Calculated properties

* ThN, slab cut parallel to the (001) plane, approx. thickness 13 Å, Hf instead of the outermost Th: r²SCAN density of states within about 0.2 eV of the Fermi energy 0.405 states/eV per atom
* TiVO4 (space group Pmn21, No. 31): revTPSS magnetization M 0.17 μ_B/atom
* Al2AsSb (space group Cm, No. 8): GGA-PBEsol (remark: without LO-TO splitting) highest phonon wavenumber at q = 0 (without LO–TO splitting) 282 cm-1
* SrGeMoO6 (space group P312, No. 149), (11-20) slab, 7.7 Å slab: GGA-PBE ionisation energy 7.14 eV